Computed values

optB88-vdW predicts that PtNiGeSi (010) in P2₁/m (5.3 Å slab) has a work function of 4.76 eV. SevenNet-l3i5 (machine-learned potential) predicts that a neutral Nb vacancy in a sheet of NbS2 (36-atom cell, S-rich) has a formation energy E_f of 2.04 eV. DFT (PBEsol) predicts that rock-salt HfN in Fm-3m has a near-Fermi-level density of states (DOS, window half-width ≈ 0.4 eV) of 0.275 states/eV per atom. PET-OMat-S (machine-learned potential) predicts that IrPd₃ in Pm-3m has a bulk elastic modulus of 191 GPa.